Calculated properties

According to ωB97M-V without VV10//ωB97X-D3(BJ), gaseous In(iPr)2 (name: diisopropylindium) (remark: not checked against measurements) has a mean static electronic polarizability of 19.5 Å³.

According to ωB97M-V without VV10//ωB97X-D3(BJ), gaseous GaH3(CO) (name: carbonyltrihydridogallium) (remark: not checked against measurements) has a mean static electronic polarizability of 7.18 Å³.

At the ωB97M-V without VV10//ωB97X-D3(BJ) level, gaseous GaI2 (name: gallium diiodide) (remark: not checked against measurements) shows a mean static electronic polarizability of 16.3 Å³.

At the ωB97M-V without VV10//ωB97X-D3(BJ) level, gaseous RhCp(chd) (name: (1,3-cyclohexadiene)(cyclopentadienyl)rhodium) (remark: not checked against measurements) shows a mean static electronic polarizability of 22.6 Å³.

At the ωB97M-V without VV10//ωB97X-D3(BJ) level, gaseous ZrHCl3 (name: trichlorohydridozirconium) (remark: not checked against measurements) shows a mean static electronic polarizability of 12.6 Å³.

At the ωB97M-V without VV10//ωB97X-D3(BJ) level, gaseous GeHEt2 (name: diethylhydridogermanium) (remark: not checked against measurements) shows a mean static electronic polarizability of 13.0 Å³.

According to ωB97M-V without VV10//ωB97X-D3(BJ), gaseous Ge(vinyl)4 (name: tetravinylgermane) (remark: not checked against measurements) has a mean static electronic polarizability of 19.2 Å³.

According to ωB97M-V without VV10//ωB97X-D3(BJ), gaseous MoH2Cl4 (name: tetrachlorodihydridomolybdenum) (remark: not checked against measurements) has a mean static electronic polarizability of 16.6 Å³.